First-principles data

La4Pd2Zn2BC in I4/mmm by PET-MAD-S 1.6 (machine-learned potential) → V/N 23 Å3/atom
Sc2Cu3Zn in P-3m1 by PBEsol → elastic stiffness constant C33 182.1 GPa, elastic stiffness constant C44 28.81 GPa, Drude plasma energy ħω_p averaged over directions 4.720 eV, ω_p (basal plane) 4.330 eV, free-carrier plasma energy in the c direction 5.418 eV, direction-averaged resistivity scaling figure of merit (ρ_0λ) 9.805 10⁻¹⁶ Ω m²
Au2Al3 in P-3m1 by LDA → heat of formation -0.4 eV/atom
GaAlB2Sb4 in Pmm2, ε_biax = +3% in the (001) plane by PBEsol → lowest zone-centre optic mode frequency (negative when imaginary) 65.93 cm^-1